Within r²SCAN, Au2KCs (space group C2/c) is found to have a formation energy of -0.33 eV per atom.
Ag2TlNa3O6 (space group C2/m) was studied in r²SCAN+rVV10, where its formation energy equals -0.93 eV per atom.
Within GGA-PBE, Cu3Ti4Sc2 (space group I4/mmm) is found to have a formation energy of -0.11 eV per atom.
Within r²SCAN+rVV10, HfAuRbTe3 (space group P-1) is found to have a formation energy of -0.88 eV per atom.